Computed values

Formula, System, Theory, Remark, Result
Ru3(CO)12/Al(CH3)3/H2 thermal ALD of RuAl (dosed in that order) on Al-terminated RuAl(100), "doses: 10 Pa for 2 s then 100 Pa for 10 s then 100 Pa for 10 s, with 5 s purges", a mean-field microkinetic model on rev-vdW-DF2 (worse than guessing on published processes), "this model missed its lab check; growth from the precursor alone may be false; the model has no sink for the precursor's carbon, so any that stays limits growth; growth, off the film's composition, with solid C favoured; the co-reactant alone keeps depositing its own metal", net areal density of Al atoms added per cycle at 400 °C 3.5 atoms/nm²; net areal density of Ru atoms added per cycle at 400 °C 0.29 atoms/nm²
"thermal ALD of RhAl on Al/Rh-terminated RhAl(110) from RhCp(CO)2, then Al(CH3)2Cl, then H2", "doses: 10 Pa for 2 s then 100 Pa for 10 s then 100 Pa for 10 s, with 5 s purges", a mean-field microkinetic model on optB88-vdW//rev-vdW-DF2 (worse than guessing on published processes), "this model missed its lab check; the model has no sink for the precursor's carbon, so any that stays limits growth; self-limited growth, off the film's composition, with solid C favoured", net areal density of Al atoms added per cycle at 200 °C 2.0 atoms/nm²; net areal density of Rh atoms added per cycle at 200 °C 4.1 atoms/nm²
"thermal ALD of CoAl on Al/Co-terminated CoAl(110) from CoH(PF3)4, then AlI3, then H2", "doses: 10 Pa for 2 s then 100 Pa for 10 s then 100 Pa for 10 s, with 5 s purges", a mean-field microkinetic model on r²SCAN+rVV10//rev-vdW-DF2 (worse than guessing on published processes), "this model missed its lab check; growth from the precursor alone may be false; the slab's lower magnetic state isn't used; no growth of CoAl, with solid AlF3 favoured; that may be false, as this functional puts deposition too far uphill; not yet steady", net areal density of Al atoms added per cycle at 100 °C 0.00 atoms/nm²; net areal density of Co atoms added per cycle at 100 °C 0.00 atoms/nm²
TiCl4/Al(CH3)3/H2 thermal ALD of Al3Ti (dosed in that order) on Al-terminated Al3Ti(110), "doses: 10 Pa for 2 s then 100 Pa for 10 s then 100 Pa for 10 s, with 5 s purges", a mean-field microkinetic model on rev-vdW-DF2 (worse than guessing on published processes), "this model missed its lab check; saturation is unsure, as dense layers rebuild the surface; no growth of Al3Ti, with solid TiC favoured; that may be false, as this functional puts deposition too far uphill", net areal density of Al atoms added per cycle at 100 °C 0.00 atoms/nm²; net areal density of Ti atoms added per cycle at 100 °C 0.00 atoms/nm²
NiAl growth by thermal ALD on mixed Al/Ni-terminated NiAl(110) with the pulse sequence Ni(iPrDAD)2–Al(CH3)3–H2, "doses: 10 Pa for 2 s then 100 Pa for 10 s then 100 Pa for 10 s, with 5 s purges, iPr-dad: 1,4-diisopropyl-1,4-diazabutadiene", a mean-field microkinetic model on optB88-vdW//rev-vdW-DF2 (worse than guessing on published processes), "this model missed its lab check; the model has no sink for the precursor's carbon, so any that stays limits growth; growth, off the film's composition, with solid AlN favoured; the co-reactant alone keeps depositing its own metal", net areal density of Al atoms added per cycle at 400 °C 1.9 atoms/nm²; net areal density of Ni atoms added per cycle at 400 °C 0.71 atoms/nm²